## missing O atom with H added, near the boundary of amorphous SiO2 on amorphous InGaZnO4, 2.2 Å into the a-InGaZnO4 from interface 1
DFT (r2SCAN) results
remark: one site in one model; shallow levels aren't counted; the passivant doesn't stay bonded at the defect; includes a wider rearrangement of the stack; its depth differs with its charge
stable charge across the gap of amorphous InGaZnO4: 3 e

## interstitial H near the a-Al2O3/a-InGaZnO4 interface, within amorphous InGaZnO4, 1.7 Å off interface 2, attached to 1 O in charge state q = +1, to 1 In in charge state q = -1
TASK results
remark: one site in one model; shallow levels aren't counted
stable charge across the gap of amorphous InGaZnO4: 1 e